Simulation summary

Within r²SCAN, Ac2BeO4 in Pnma is found to have a magnetic moment per atom of 0.00 μB per atom.